crystalline Hf3AlN4 gate on a-Al2O3, with 4.5 O/nm² at the interface by DFT (r2SCAN) (remark: a learned potential made the glass; this method failed its lab check) → effective gate work function φ_m,eff 3.956 eV
film of HfO2(110) (Pca2_1) on La2SiO5(10-1) (P2_1/c) by r2SCAN+rVV10 → work of interfacial separation 1.95 J/m^2, minimum distance across the interface d_min 2.02 Å, dipole-induced potential shift at the interface -0.05 eV